Simulation summary

## rock-salt PoSr
Boltzmann equation in the hybrid HSE06 results
HSE06 BTE fraction of phonon thermal conductivity arising from intermode tunneling at 300 K: 0.67 %
lattice thermal conductivity anisotropy ratio κ_max/κ_min at 300 K (BTE, HSE06): 1.00
smallest principal value of the lattice thermal conductivity tensor at 300 K (HSE06): 5.60 W m⁻¹ K⁻¹
phonon ⟨Γ/ω⟩ at 300 K (HSE06, BTE): 1.40 %
average lattice thermal conductivity at 300 K from the Boltzmann transport equation (HSE06): 5.60 W m⁻¹ K⁻¹